First-principles data

CuLuSrSe3 in Cmcm by r2SCAN => V/N 23.8 Å3/atom